{"compound": "FeCo3PtNi3", "space_group": "P-4m2", "method": "PBEsol", "lattice constant a [Å]": 3.550, "lattice constant c [Å]": 7.066, "density [g/cm³]": 11.26, "mean distance to the nearest neighbour [Å]": 2.469, "mean distance from Pt to its 12 nearest neighbours [Å]": 2.538}
{"compound": "CdInAlO4", "space_group": "Imma", "system": "antimony substitutional on cadmium (Sb_Cd), 1 in every 4 substituted", "method": "PET-MAD-S 1.6 (machine-learned potential)", "substitution energy [eV]": 1.80}
{"compound": "Pt", "space_group": "Fm-3m", "method": "PW91", "remark": "doubtful", "density of states within about 0.4 eV of the Fermi level [states/eV per atom]": 1.503}
{"compound": "LaNiSi2", "space_group": "Cmcm", "system": "(001)-oriented surface, thickness t = 4.1 Å", "method": "r2SCAN", "work function [eV]": 3.60}
{"compound": "K6MnCl8", "space_group": "Fm-3m", "method": "r2SCAN", "largest spin moment on one atom [μB]": 4.502}
{"compound": "C14 MgZn2", "system": "indium substitutional on magnesium (In_Mg), 1 in every 12 substituted", "method": "PBEsol", "lattice constant a [Å]": 5.149, "lattice constant c [Å]": 8.363, "mean distance from the doped site to its 16 nearest neighbours [Å]": 3.073, "change in volume per atom [%]": 0.808}
{"compound": "thorium diantimonide", "space_group": "P4/nmm", "system": "(100)-oriented surface, thickness t = 4.4 Å", "method": "r2SCAN", "surface energy [J/m²]": 0.80}
{"compound": "Y2ScInN4", "space_group": "C2/m", "method": "SevenNet-l3i5 (machine-learned potential)", "formation energy [eV per atom]": -1.27}
{"compound": "15R-zinc sulfide", "system": "gallium substitutional on zinc (Ga_Zn) (site 3 of 5), 20% Ga substitution", "method": "PBEsol", "remark": "doubtful", "lattice constant c [Å]": 46.02}
{"compound": "Zr2Pt3S3Se7", "space_group": "P3m1", "system": "arsenic substitutional on selenium (As_Se) (site 7 of 7), 4.76% As substitution", "method": "vdW-DF", "density of states within about 0.4 eV of the Fermi level [states/eV per atom]": 0.170}
{"compound": "MgCd4STe4", "space_group": "Cm", "system": "neutral vacancy on the tellurium sublattice (V_Te) (site 2 of 4), 30-atom host supercell", "method": "HSE06@PBE", "computed widest gap near the Fermi level [eV]": 1.972, "computed gap between filled and empty levels [eV]": 1.972}
{"compound": "spinel magnesium indium oxide", "space_group": "Fd-3m", "method": "r2SCAN", "formation energy [eV per atom]": -2.13}
{"compound": "NaLiTa2O6", "space_group": "Cmmm", "method": "LDA", "remark": "doubtful: the cell and its end members may not have kept one structure", "energy of mixing from NaTaO3 and LiTaO3 in the P4/mbm structure [meV/atom]": 3.615}
{"compound": "magnesium silicide", "system": "(111)-cut slab, roughly 15 angstroms thick", "method": "LDA", "electron affinity [eV]": 2.67}
{"compound": "ScHfCu2", "space_group": "P4/mmm", "system": "(110)-oriented surface, thickness t = 9.0 Å", "method": "PBEsol", "density of states within about 0.2 eV of the Fermi level [states/eV per atom]": 1.090}
{"compound": "Ga3AlP4", "space_group": "Amm2", "system": "neutral aluminum interstitial (Al_i), 32-atom host supercell", "method": "PBE", "largest shift of a host atom [Å]": 2.311}